| compound | symmetry | system | theory | remark | result |
|---|---|---|---|---|---|
| Ni(111) whose terrace holds 1.2 Cl atoms per nm² | - | etch step *Ni + *Cl → NiCl(g) (the Ni is an adatom, and takes Cl from the terrace), periodic surface cell, 0.83 nm² in area | r2SCAN+rVV10 | - | q_Bader(Cl, reacting atom) at the TS -0.56 e |
| surface-hydroxylated anatase TiO₂(001) (4.7 OH_t/nm²) | - | C atom (in C2H8NOTi; bonded to 3 H and N; one of 2 alike) of the adsorbed product of the step (O)2Ti(NMe2)2* + H2O → (O)2Ti(NMe2)(OH)* + HNMe2 (earlier: Ti(NMe2)4 binds at O-H and loses NMe2 as HNMe2, then the grafted group loses NMe2 as HNMe2 to another O-H), adsorbate coverage of 0.78 per nm² | HSE06 ΔSCF on r2SCAN+rVV10 geometries | not checked against measurements; the real surface's full reconstruction is left out; one NMe2 had taken a further hydrogen beforehand, which the equation doesn't show; the product may have lower forms | carbon 1s core-level binding-energy shift relative to C bonded to 3 H and N in gaseous Ti[N(CH3)2]4, mean of 8 atoms of this kind 1.39 eV |
| trigonal W₂C | P3̄1m | Sb-on-C substitution (SbC), energetically preferred site among the inequivalent ones | PBEsol on r2SCAN geometries | not checked against measurements | Sb impurity formation energy, referenced to bulk Sb and diamond 7.47 eV |
| near-interface Ge vacancy in SiO₂/Si₀.₇₅Ge₀.₂₅(110) (Si₀.₇₅Ge₀.₂₅ pseudomorphic to Si) | - | in the Si₀.₇₅Ge₀.₂₅, 2.9 Å away from interface 1, site bonded to 1 germanium and 3 silicon atoms | r²SCAN | one site in one model; one charge is only metastable; the defect moves or rebonds away from this site; a nearby site is lower; a lower state of another sort isn't counted; not converged with the cell's size; the same calculation in HSE06 missed its lab check | thermodynamic charge transition level ε(+2/+1) referenced to the Si₀.₇₅Ge₀.₂₅ valence band maximum -0.25 eV |
| monoclinic ZrO2 | P21/c | Ba on Zr's site, net spin 1 μB at charge +1 and 0 μB at charge 0 | r²SCAN | the same atoms are lower as another defect; from an extrapolated curve; such values missed their lab check | structural relaxation energy of the q = +1 state from the atomic positions of the q = 0 state 0.78 eV; S_HR in charge state +1, from the geometry of charge state 0 20 |
| Σ3 (111) symmetric tilt grain boundary about the [11̄0] axis in CsCl-type RuAl, with Ag substituting for Al | - | solute coverage of 1.62 nm⁻² | GGA-PBEsol | not checked against measurements | segregation energy from the same sort of site in bulk RuAl (negative if bound) at the most stable site -1.14 eV |
| otherwise unpassivated GaN(101̄0) surface | - | reaction NH3(g) + CH3* → NH2* + CH4(g) (exchange with a surface group; the molecule's H atom bonds to the surface group's C atom, and the rest of the molecule stays on the surface) at a surface In atom next to N, N-H at a neighbouring site, 1.32 nm² periodic surface cell | ωB97M-V//r2SCAN+rVV10 | not checked against measurements | pre-reaction adsorption energy, negative when bound -1.61 eV; ΔE_rxn from the separated reactants to the separated products -0.59 eV; reaction energy excluding product desorption (separated reactants to adsorbed products) -0.89 eV; product desorption energy 0.30 eV |
| w-AlN | - | Li-Si pair (LiAl–SiAl), charge 0, spin 1/2, about C1 symmetry, nucleus: Li with 4 N at 1.93 to 2.36 Å, part of the defect, 2.36 Å from the atom with the most spin | r2SCAN on HSE06 geometries | - | isotropic HFCC of ⁷Li -6.80 MHz; dipolar HFCC A_dip of ⁷Li (A∥ = A_iso + 2A_dip) 2.30 MHz; C_Q(⁷Li) -0.38 MHz; spin-up minus spin-down electron count in the atom's Voronoi cell 0.018 electrons |